BaGa5 [P6/mmm], (11-20) surface, 9.1 Å film
functional: HSE06
theoretical band gap: 0.0 eV

Al₂MoWN₄ [P3m1]
functional: HISS
theoretical band gap: 0.0 eV

BaSr2Ca4 [P3m1], (11-20) surface, 10.0 Å film
functional: HISS
theoretical band gap: 0.0 eV

Ti₆NO(101̄0) surface [P3̄1c], 8.9 Å film
functional: HSE06
theoretical band gap: 0.0 eV

Al₄InAsSb₄(112̄0) surface [R3m], 4.3 Å film
functional: HISS
theoretical band gap: 2.3 eV

AlGeTe₃ [P3̄1m]
functional: HISS
theoretical band gap: 1.9 eV

AgSrBa₂(100) surface [Pnma], 12.7 Å film
functional: r2SCAN+SOC
theoretical band gap: 0.0 eV

VTa₂C₂, (112̄0) surface slab, about 9 Å thick (on the ordered crystal's own axes), with Hf for the outermost Ta
functional: r2SCAN
theoretical band gap: 0.0 eV

Co₂RuLa [R3m]
functional: HSE06
theoretical band gap: 0.0 eV

Co₂Ir [C2/m]
functional: TM
theoretical band gap: 0.0 eV

orthorhombic MnCsO₄ [Pnma]
functional: HISS+SOC
theoretical band gap: 4.2 eV

In2HfO5 [Cmcm], (001) surface, 5.4 Å film
functional: HISS+SOC
theoretical band gap: 3.7 eV

NiPt₃Co₄ [Immm]
functional: r2SCAN
theoretical band gap: 0.0 eV

CaIrCoSi2 [I-4m2], (100) surface, 7.9 Å film
functional: HSE06
theoretical band gap: 0.0 eV

ferrous pseudobrookite (Ti₂FeO₅), (001) surface, 10.0 Å film
functional: PBEsol
theoretical band gap: 0.3 eV

Sn4GeTe5 [I4], (110) surface, 13.9 Å film
functional: HSEsol
remark: doubtful: the k-mesh, or the interpolation on it, may be too coarse
theoretical band gap: 1.2 eV